DFT results

CaPdSn [P4/nmm] by DFT (r2SCAN) => electronic density of states near the Fermi level (within about 0.2 eV) 0.597 states/eV per atom
NY2 [I41/amd] by hybrid DFT (HSE06) => electronic density of states near the Fermi level (within about 0.2 eV) 0.819 states/eV per atom
yttrium dialuminide (YAl2) [P6/mmm], biaxially strained by +2% in the (0001) plane by hybrid DFT (HSE06) => electronic density of states near the Fermi level (within about 0.2 eV) 0.337 states/eV per atom, Fermi velocity averaged over the Fermi surface 6.945 10⁵ m/s, average in-plane normal stress (+ tensile, − compressive) 3.695 GPa
AgAl7 [C2/m] by TM => electronic density of states near the Fermi level (within about 0.2 eV) 0.381 states/eV per atom
WH [P63/mmc], -4.5% biaxial strain in the (0001) plane, other dimensions held by DFT (PBEsol) => electronic density of states near the Fermi level (within about 0.2 eV) 0.328 states/eV per atom, Fermi velocity averaged over the Fermi surface 5.195 10⁵ m/s, total energy per atom referenced to zero strain 92.84 meV atom⁻¹, average in-plane normal stress (+ tensile, − compressive) -41.99 GPa
Au3Hf2Zn [P4mm] by OFR2 => electronic density of states near the Fermi level (within about 0.2 eV) 0.735 states/eV per atom
GeIr4Si [P4mm] by DFT (r2SCAN) => electronic density of states near the Fermi level (within about 0.2 eV) 0.994 states/eV per atom, direction-averaged Drude plasma frequency 3.194 eV, intraband plasma energy for polarisation parallel to the basal plane 3.089 eV, ħω_p,c 3.394 eV, mean ρ_0 × λ over crystal directions 12.46 10⁻¹⁶ Ω m², in-plane ρλ product 12.57 10⁻¹⁶ Ω m²
C2Zr3 [R3m] by DFT (r2SCAN) => electronic density of states near the Fermi level (within about 0.2 eV) 0.599 states/eV per atom, direction-averaged Drude plasma frequency 2.660 eV, intraband plasma energy for polarisation parallel to the basal plane 2.962 eV, ħω_p,c 1.918 eV, mean ρ_0 × λ over crystal directions 26.26 10⁻¹⁶ Ω m², in-plane ρλ product 22.14 10⁻¹⁶ Ω m²
alpha-Ti [P63/mmc], +2.4% biaxial strain in the (10-10) plane, other dimensions held by TM => electronic density of states near the Fermi level (within about 0.2 eV) 1.111 states/eV per atom, Fermi velocity averaged over the Fermi surface 2.717 10⁵ m/s, total energy per atom referenced to zero strain 13.30 meV atom⁻¹, average in-plane normal stress (+ tensile, − compressive) 6.008 GPa
MgTi2W [P4/mmm] by optB88-vdW => electronic density of states near the Fermi level (within about 0.2 eV) 1.067 states/eV per atom, Fermi velocity averaged over the Fermi surface 2.573 10⁵ m/s
Rh3PtGa2 [P2/m] by DFT (PBEsol) => electronic density of states near the Fermi level (within about 0.2 eV) 0.686 states/eV per atom, G_VRH 94.85 GPa, isotropic Young's modulus in the Voigt–Reuss–Hill (VRH) scheme 251.0 GPa, Hill-averaged Poisson ratio 0.323, polycrystalline longitudinal sound velocity 5.301 km s⁻¹, polycrystalline shear wave velocity 2.710 km s⁻¹
Co2DyTi2 [I4/mmm], -1.5% [100] uniaxial strain by PBEsol+U+SOC => electronic density of states near the Fermi level (within about 0.2 eV) 0.853 states/eV per atom, maximum spin magnetic moment on a single atom 4.938 μ_B, maximum absolute local orbital moment 2.836 μ_B
Pt2SiZn2 [P-3m1], lattice parameters set to Pt2Zn2Ge values by BLYP (remark: doubtful: it relaxed to a cell whose proportions differ from the given one's by over 8%) => electronic density of states near the Fermi level (within about 0.2 eV) 0.353 states/eV per atom
BaCuLa2 [P4mm], lattice parameters set to BaLa2Ag values by DFT (r2SCAN) => electronic density of states near the Fermi level (within about 0.2 eV) 1.355 states/eV per atom, Fermi velocity averaged over the Fermi surface 2.642 10⁵ m/s, direction-averaged Drude plasma frequency 3.223 eV, intraband plasma energy for polarisation parallel to the basal plane 3.370 eV, ħω_p,c 2.907 eV, mean ρ_0 × λ over crystal directions 16.29 10⁻¹⁶ Ω m²
SrCaPt2Al [Imm2] by DFT (r2SCAN) => electronic density of states near the Fermi level (within about 0.2 eV) 0.352 states/eV per atom
PtSi2 [Pnnm] by DFT (r2SCAN) => electronic density of states near the Fermi level (within about 0.2 eV) 0.312 states/eV per atom, direction-averaged Drude plasma frequency 4.047 eV, mean ρ_0 × λ over crystal directions 17.89 10⁻¹⁶ Ω m²